Computed values

| compound | space group | system | method | remark | result |
|---|---|---|---|---|---|
| orthorhombic ZnNi2O4 | Cmcm, no. 63 | - | GGA-PBEsol | not the ground state; doubtful | mean atomic volume 9 Å³/atom |
| rhombohedral Mn2ZrTiO6 | R3, no. 146 | under biaxial strain of -1.5% in the (0001) plane | LDA | - | magnetic moment 0.0 μ_B/atom |
| tetragonal LaGe2 | I4/mmm, no. 139 | - | GGA-PBEsol | - | enthalpy of formation -0.5 eV per atom |
| rhombohedral SnSi6C7 | R3m, no. 160 | - | GFN1-xTB (tight binding) | - | calculated bandgap 2.0 eV |